When PuAmO3 (#62) is calculated with DFT (r2SCAN), the CBM effective mass is 6.30 m_e. We ran DFT (r2SCAN) on Ca7Ni4Sn13 (#83) and found that its Ni 3d electron count per atom (filled states) is 9.0, its occupied Ni 3d band center relative to the Fermi level is -1.95 eV, its Sn 5s electron count per atom (filled states) is 1.6, its occupied Sn 5s band center relative to the Fermi level is -7.34 eV, its Sn 5p electron count per atom (filled states) is 3.1 and its occupied Sn 5p band center relative to the Fermi level is -2.60 eV. When SrCa3F8 (#221) is calculated with DFT (r2SCAN), the modulus of rigidity is 40.8 GPa, the Young's modulus E is 106 GPa, the Poisson's ratio is 0.29, the crystal density is 3.53 g/cc, the bulk modulus (K) is 85.1 GPa and the A_U is 0.30. We ran DFT (r2SCAN) on ScNi5Al2 (#139) and found that its bare conduction-electron plasma energy E_p is 3.46 eV, its smallest principal value of unscreened ħω_p is 3.25 eV, its lowest plasmon frequency is 16.72 eV, its solar absorptivity of the opaque material is 42 %, its luminous transmittance of a 10 nm thick film is 19 % and its hyperbolic bandwidth is 0.00 eV. When Cs2HfBr4Cl2 (#12) is calculated with r²SCAN+rVV10, the energy separation between the two highest valence bands is 0.10 eV. When Tl3ICl2 (#71) is calculated with r²SCAN+rVV10 shifted to the HSE06 gap, the calculated offset of the absorption onset above the band gap is 0.14 eV, the direct absorption onset at α = 10 μm⁻¹ is 3.69 eV, the direct contribution to the absorption coefficient at 589 nm is 0.00 per μm and the ideal PCE at 0.5 μm absorber thickness (direct transitions only) is 8.1 %. We ran r²SCAN+rVV10 on C16H10N2O3 (#2) and found that its minimum carbon–hydrogen bond distance d_min is 1.08 Å, its minimum carbon–oxygen bond distance d_min is 1.21 Å, its minimum carbon–nitrogen bond distance d_min is 1.29 Å, its d_NN(N–N) is 1.36 Å and its d_NN(C–C) is 1.38 Å. We ran DFT (r2SCAN) on Au5Al4 (#71) and found that its second-order elastic constant C11 is 140 GPa, its second-order elastic constant C12 is 105 GPa, its second-order elastic constant C13 is 99.7 GPa, its second-order elastic constant C22 is 280 GPa, its second-order elastic constant C23 is 103 GPa and its second-order elastic constant C33 is 157 GPa. When NiAuTe2 (R-3m) is calculated with hybrid DFT (HSE06), the calculated energy gap is 0.0 eV. We ran DFT (r2SCAN) on RhGaAl (#107) and found that its Drude plasma frequency is 4.81 eV, its rms Fermi velocity ⟨v_F²⟩^(1/2) is 6.64 ×10⁵ m/s, its interconnect figure of merit ρλ is 14.3 ×10⁻¹⁶ Ω m², its minimum plasma energy ħω_p is 4.35 eV, its maximum plasma frequency is 5.03 eV and its resistivity scaling figure of merit ρλ for the best axis is 13.4 ×10⁻¹⁶ Ω m². We ran DFT (r2SCAN) on Sc3Pd2Ga7 (Cmmm) and found that its Sc-3d N(E_F) per eV per Sc atom is 0.74, its Pd-4d N(E_F) per eV per Pd atom is 0.21, its Ga-4s N(E_F) per eV per Ga atom is 0.030 and its Ga-4p N(E_F) per eV per Ga atom is 0.27. When CeEuN2 (#166) is calculated with DFT (r2SCAN), the Ce-5d N(E_F) per eV per Ce atom is 0.061, the Ce-4f N(E_F) per eV per Ce atom is 0.29, the Eu-5d N(E_F) per eV per Eu atom is 0.076, the Eu-4f N(E_F) per eV per Eu atom is 2.52 and the N-2p N(E_F) per eV per N atom is 0.045.